At the MS-PBEl level, intermetallic FePt$_{2}$Ga (space group P4/mmm, No. 123) (remark: doubtful: it includes the strain energy of another functional's geometry) shows a ΔH$_{f}$ of -0.50 eV per atom.